DFT results

F2 adsorbed on amorphous Al2O3 with 7.2 F per nm², coverage 0.90 per nm², intact by r2SCAN+rVV10 (remark: not checked against measurements; one small patch, and a learned potential made the glass; the surface is metastable, as it has a lower form; at best metastable, as a reacted form is lower in r2SCAN+rVV10) → adsorption energy (negative if bound) -0.36 eV
cyclo[CH(SiH₃)CHCHCHCH]/NiSi₂(111) adsorption system (Si-terminated surface) by r2SCAN+rVV10//rev-vdW-DF2 (remark: the same calculation in rev-vdW-DF2 missed its lab check) → adsorption energy (negative if bound) -1.48 eV, formation energy (against SiH4(g), CH4(g) and H2(g)) 5.28 eV
SiH2(NEt2)2 adsorbed on Mo(110), with half a layer of O in threefold hollows (2×1), coverage 0.55 per nm², intact by vdW-DF2 (remark: not checked against measurements; at best metastable, as a reacted form is lower in r2SCAN+rVV10) → adsorption energy (negative if bound) -0.98 eV
adsorbed Mo(C₆H₆)₂ on amorphous HfO₂ at an OH coverage of 6.7 groups per nm², coverage 0.84 per nm², intact by ωB97M-V//r2SCAN+rVV10 (remark: not checked against measurements; one small patch, and a learned potential made the glass) → adsorption energy (negative if bound) -1.28 eV
HfCl₄ adsorbate on OCH₃-modified α-cristobalite SiO₂(101) (OCH₃: 4.9 nm⁻²), coverage 0.61 per nm², intact by ωB97M-V//r2SCAN+rVV10 (remark: not checked against measurements; distant slab atoms move, so it may depend on the cell's size) → adsorption energy (negative if bound) -1.22 eV
Pt(MeCp)Me3 adsorbed on bare W(110), coverage 0.88 per nm², intact by r2SCAN+rVV10 (remark: this method missed its lab check; partly dissociated, with a bond stretched by over 18%; at best metastable, as a reacted form is lower in r2SCAN+rVV10) → adsorption energy (negative if bound) -2.78 eV
MoF6 adsorbed on hydroxylated rutile SnO2(110), with 4.7 terminal OH and 4.7 bridging OH per nm², coverage 0.78 per nm², intact by r2SCAN+rVV10 (remark: not checked against measurements; depends on the slab's thickness) → adsorption energy (negative if bound) -0.63 eV
atomic H adsorbed on bare Co(0001), coverage 1.19 per nm² by rev-vdW-DF2 (remark: the same calculation in r2SCAN+rVV10 missed its lab check) → adsorption energy (negative if bound) -2.94 eV, adsorption energy (against half a free H2 molecule) -0.51 eV